DFT results

compound & symmetry & case & method & remark & result & lab value \\
\hline
SrLaAg2Ge2 & P-3m1 & neutral La interstitial, 24-atom cell & HSE06 & - & electronic DOS in a window of about ±0.4 eV centered on the Fermi energy 0.160 states/eV per atom & - \\
Ru5Pt & P-62m & - & optPBE-vdW & - & electronic DOS in a window of about ±0.4 eV centered on the Fermi energy 0.959 states/eV per atom & - \\
trigonal Zn$_{15}$CdS$_{10}$Te$_{6}$ & P3m1, #156 & far pair & HSE06 & - & unit-cell parameter a 8.107 angstrom; length of lattice vector c 26.48 angstrom; d$_{min}$(Cd–Cd) 6.123 angstrom & - \\
rhombohedral CaRuGa$_{2}$ & R$\bar{3}$m, #166 & - & HSE06 & doubtful: it includes the strain energy of another functional's geometry & formation energy per atom -0.39 eV per atom & - \\
rhombohedral Co$_{4}$Ga$_{3}$Sn & R$\bar{3}$m, #166 & point defect Co$_{\mathrm{Ga}}^{0}$ (8-fold site), 32-atom cell, from the pure elements & PBEsol & - & E$_{form}$ 1.12 eV & - \\
tetragonal WFePt$_{2}$ (100) surface & I4/mmm, #139 & 5.7 Å film & vdW-DF-C09 & - & net magnetization 0.68 μB/atom & - \\
cubic potassium hydride & Fm$\bar{3}$m, #225 & point defect V$_{\mathrm{H}}^{0}$, 32-atom cell & mBJ & - & total magnetization of the cell 1 μB; maximum site-projected spin moment 0.006 μB & - \\
Y3Si & Pnma & (010) surface, 9.0 Å film & HSE12s & - & electronic DOS in a window of about ±0.2 eV centered on the Fermi energy 0.893 states/eV per atom & - \\
Li3AcP2 & P-3m1 & - & HISS & - & incompressibility 58 GPa & - \\
cubic RhZnSn & F$\bar{4}$3m, #216 & point defect Zn$_{\mathrm{i}}^{0}$, 24-atom cell, from the pure elements & PBEsol & - & E$_{form}$ -0.01 eV & - \\
rhombohedral BaMg$_{2}$Ag$_{2}$Ga$_{2}$ (10$\bar{1}$1) surface & R$\bar{3}$m, #166 & 3.9 Å film & PBEsol & - & electronic DOS in a window of about ±0.2 eV centered on the Fermi energy 0.603 states/eV per atom & - \\
Fe$_{4}$Pt$_{2}$Pd$_{2}$Ni & - & (100)-oriented slab, about 11 Å thick (on the ordered crystal's own axes) & HSE06 & - & electronic DOS in a window of about ±0.2 eV centered on the Fermi energy 0.373 states/eV per atom; spin polarization near E$_{F}$ -52.48 %; maximum site-projected spin moment 3.508 μB & - \\
orthorhombic copper zinc silicon selenide & Pmn2$_{1}$, #31 & point defect Cr$_{\mathrm{Si}}$, 1 in 4 & r2SCAN & - & calculated largest E$_{g}$ near the Fermi energy 0.469 eV; calculated energy gap between occupied and unoccupied states 0.126 eV & undoped Cu2ZnSiSe4 (wurtz-stannite, Pmn21): band gap = 2.2 eV (300 K, indirect) \\
infinite-layer SrCuO2 & P4/mmm & Ce substituting for Sr, 1 in 8 & PBEsol & doubtful & substitutional energy -3.27 eV & - \\
monoclinic Hf$_{2}$Ti$_{6}$C$_{5}$ & Cm, #8 & point defect V$_{\mathrm{C}}^{0}$ (site 1 of 4), 26-atom cell & SG4 & - & electronic DOS in a window of about ±0.4 eV centered on the Fermi energy 0.624 states/eV per atom & - \\
Ba5AuAg4 & P4/mmm & neutral Ba vacancy (site 1 of 3), 40-atom cell, from the pure elements & PET-OMat-S (machine-learned potential) & - & E$_{form}$ 1.12 eV & - \\
orthorhombic LaAu$_{2}$ZnAl & F222, #22 & - & PBEsol & - & incompressibility 101 GPa & - \\
monoclinic Pd$_{4}$Cu$_{3}$InSn & Cm, #8 & - & PBEsol & - & incompressibility 162 GPa & - \\
tetragonal Nb$_{2}$VAu$_{2}$ & I4/mmm, #139 & - & PET-OMAD-S (machine-learned potential) & - & polycrystalline shear modulus in the Voigt-Reuss-Hill approximation 48.03 GPa; E$_{VRH}$ 132.7 GPa; elastic stiffness coefficient c$_{11}$ 247.8 GPa; elastic stiffness coefficient c$_{12}$ 161.1 GPa; elastic stiffness coefficient c$_{13}$ 150.0 GPa; elastic stiffness coefficient c$_{33}$ 255.1 GPa & - \\
tetragonal NbRh & P4/mmm, #123 & point defect Cu$_{\mathrm{Rh}}$, 1 in 16 & HSE06 & doubtful & substitutional energy 1.18 eV & - \\
hexagonal CsScS$_{2}$ (11$\bar{2}$0) surface & P6$_{3}$/mmc, #194 & 5.7 Å film & HSE06 & - & calculated smallest direct gap 2.606 eV & - \\
tetragonal zircon bismuth vanadate (100) surface & I4$_{1}$/amd, #141 & 7.3 Å film & HSE06 & - & calculated smallest direct gap 4.468 eV & - \\
tetragonal Ag$_{12}$InSn$_{3}$ & P4/mmm, #123 & point defect V$_{\mathrm{Sn}}^{0}$ (site 2 of 2), 32-atom cell & r2SCAN & - & mean radial displacement of the defect's first coordination shell (positive outward) -0.051 angstrom; largest displacement of a host atom 0.122 angstrom & - \\
monoclinic In$_{3}$Se$_{4}$ (110) surface & C2/m, #12 & 3.8 Å film & SCAN+rVV10 & doubtful: it includes the strain energy of another functional's geometry & surface energy γ 0.33 J/m² & - \\